Simulation summary

According to r²SCAN+rVV10, Rh1 Sr1 Zn1 (space group P4/nmm) has a modulus of rigidity (G) of 20 GPa and a Young's modulus of elasticity of 53 GPa.
According to r2SCAN meta-GGA, As1 Mg3 N1 (space group Pnma) has a calculated band gap Eg of 2.04 eV.
According to HSE06 hybrid DFT, Cu1 I1 S9 Zn9 (space group Pmc2₁) has a calculated minimum direct energy gap of 2.13 eV.
According to r²SCAN+rVV10, Ir1 S6 Sc3 (space group Fdd2) has a modulus of rigidity (G) of 36 GPa and a Young's modulus of elasticity of 92 GPa.